Relaxed structures from a DFT study of the aqueous equilibrium [Cr(C2H4NO2)(H2O)4]²⁺ + C2H4NO2⁻ ⇌ [Cr(C2H4NO2)2(H2O)2]⁺ + 2 H2O; ligand, in any protonation state: glycinate

They can include metastable forms and fragments. Learned potentials proposed many of the starting structures.

A dissolved species (4 C, 1 Cr, 12 H, 2 N and 6 O atoms, charge +1, quartet), relaxed in B3LYP-D4 in a continuum of water:
25
pbc="F F F"
Cr -0.017 -0.267 -0.361
N 1.368 1.043 -1.187
C 1.145 2.39 -0.617
C -0.275 2.514 -0.075
O -0.914 1.39 0.081
O -0.753 3.609 0.215
H 2.33 0.734 -1.019
H 1.244 1.06 -2.203
H 1.334 3.183 -1.353
H 1.829 2.544 0.231
N -1.392 -1.365 0.745
C -1.07 -1.219 2.181
C 0.384 -0.798 2.367
O 0.976 -0.346 1.299
O 0.931 -0.863 3.466
H -2.353 -1.067 0.557
H -1.333 -2.348 0.464
H -1.693 -0.422 2.614
H -1.266 -2.143 2.742
O -1.068 -0.35 -2.116
O 0.924 -1.978 -0.981
H -1.846 0.228 -2.185
H -1.342 -1.225 -2.442
H 1.727 -2.233 -0.495
H 1.131 -2.07 -1.927

A dissolved species (4 C, 1 Cr, 14 H, 2 N and 7 O atoms, charge +1, quartet), relaxed in B3LYP-D4 in a continuum of water:
28
pbc="F F F"
Cr 0.321 -0.598 0.617
N 0.27 -0.332 -2.943
C -0.529 0.902 -2.772
C -1.33 0.924 -1.472
O -2.177 1.809 -1.335
O -1.095 0.009 -0.596
H 0.819 -0.289 -3.809
H 0.942 -0.452 -2.107
H -1.215 1.02 -3.621
H 0.161 1.758 -2.764
N 0.481 1.317 1.364
C -0.707 1.627 2.19
C -1.361 0.345 2.697
O -0.989 -0.744 2.106
O -2.208 0.387 3.594
H 1.333 1.367 1.929
H 0.591 2.005 0.614
H -1.451 2.147 1.569
H -0.454 2.28 3.036
O 1.676 -0.399 -0.72
O 1.738 -1.205 1.976
O 0 -2.577 0.106
H -0.329 -1.165 -3.002
H 2.444 -0.984 -0.635
H 1.393 -1.665 2.761
H 2.467 -1.751 1.637
H 0.045 -2.776 -0.844
H -0.835 -2.961 0.422

A dissolved species (4 C, 1 Cr, 12 H, 2 N and 6 O atoms, charge +1, quartet), relaxed in B3LYP-D4 in a continuum of water:
25
pbc="F F F"
Cr -0.139 0.112 -0.466
N -0.301 -1.623 0.633
C -1.722 -1.84 0.989
C -2.633 -1.113 0.006
O -2.052 -0.203 -0.717
O -3.836 -1.368 -0.055
H 0.279 -1.602 1.477
H 0.044 -2.402 0.064
H -1.974 -2.908 1.024
H -1.913 -1.412 1.985
N 1.877 0.398 -0.037
C 2.01 1.49 0.955
C 0.691 1.723 1.683
O -0.355 1.168 1.14
O 0.638 2.419 2.695
H 2.282 -0.467 0.332
H 2.407 0.617 -0.886
H 2.806 1.283 1.683
H 2.261 2.426 0.435
O -0.113 1.825 -1.596
O 0.268 -0.983 -2.15
H -0.41 1.753 -2.519
H -0.575 2.593 -1.218
H -0.499 -1.218 -2.7
H 0.958 -0.668 -2.757

A dissolved species (4 C, 1 Cr, 14 H, 2 N and 7 O atoms, charge +1, quartet), relaxed in B3LYP-D4 in a continuum of water:
28
pbc="F F F"
Cr -0.848 0.05 -0.422
N -1.17 1.844 0.638
C 0.116 2.565 0.728
C 1.051 2.137 -0.397
O 0.732 1.032 -1
O 2.056 2.794 -0.674
H -1.864 2.418 0.151
H -1.549 1.663 1.57
H -0.017 3.656 0.709
H 0.614 2.303 1.674
N 1.777 -2.338 -0.271
C 2.266 -1.306 0.677
C 1.187 -0.845 1.657
O 1.493 -0.666 2.839
O -0.005 -0.649 1.202
H 2.514 -2.577 -0.945
H 1.528 -3.206 0.219
H 3.123 -1.705 1.231
H 2.591 -0.436 0.09
O -1.942 0.855 -1.979
O -2.601 -0.791 0.258
O -0.366 -1.436 -1.541
H 0.908 -2.012 -0.83
H -2.002 0.27 -2.754
H -3.203 -1.154 -0.414
H -1.034 -2.138 -1.562
H -2.85 1.151 -1.793
H -2.506 -1.478 0.94

A dissolved species with 12 outer waters (4 C, 1 Cr, 36 H, 2 N and 18 O atoms, charge +1, quartet), relaxed in B3LYP-D4 in a continuum of water:
61
pbc="F F F"
Cr 0.661 -0.006 0.831
N 2.009 1.138 -0.263
C 1.985 2.539 0.203
C 0.722 2.822 1.003
O 0.076 1.781 1.42
O 0.367 3.981 1.245
H 2.953 0.752 -0.189
H 1.746 1.09 -1.26
H 2.054 3.249 -0.633
H 2.837 2.726 0.873
N -0.587 -0.99 2.181
C 0.21 -1.528 3.301
C 1.603 -0.913 3.327
O 1.926 -0.18 2.315
O 2.377 -1.151 4.265
H -1.282 -0.311 2.519
H -1.1 -1.742 1.713
H -0.279 -1.36 4.271
H 0.34 -2.613 3.178
O -0.726 0.093 -0.578
O 1.319 -1.748 0.06
H -1.361 0.865 -0.662
H -1.033 -0.682 -1.118
H 2.204 -2.084 0.409
H 1.379 -1.758 -0.94
O 1.305 -1.688 -2.597
H 1.965 -2.158 -3.128
H 1.332 -0.734 -2.879
O -3.072 -0.533 -3.473
H -3.445 -0.997 -4.239
H -2.524 -1.198 -2.991
O -1.367 1.706 -3.512
H -1.661 2.035 -2.634
H -1.93 0.911 -3.647
O -2.389 4.132 0.913
H -2.582 4.995 0.517
H -1.429 4.162 1.133
O -2.362 2.1 -0.933
H -3.268 1.736 -1.078
H -2.428 2.835 -0.275
O -2.184 1.472 2.977
H -2.979 1.661 2.457
H -1.442 1.788 2.416
O -4.669 0.833 -1.685
H -4.184 0.27 -2.336
H -5.032 0.213 -1.034
O -1.354 -2.076 -2.036
H -0.441 -2.102 -2.402
H -1.348 -2.719 -1.29
O -0.895 -3.486 0.284
H -0.004 -3.077 0.276
H -0.744 -4.441 0.34
O 3.636 -2.674 0.855
H 3.571 -3.609 1.1
H 4.075 -2.232 1.628
O 4.815 -1.397 2.971
H 5.409 -1.969 3.481
H 4.034 -1.249 3.554
O 1.199 0.95 -3.104
H 1.733 1.339 -3.812
H 0.26 1.232 -3.284
